Computed values

Formula; Space group; Method; Total solar absorptance of an opaque surface [%]; Visible light transmission (VLT) through a 10 nm film [%]; Average interband ε₂ between 800 and 2500 nm
Sn₃Sc₄; I4̄3d, No. 220; DFT (r2SCAN); 48; 27; 33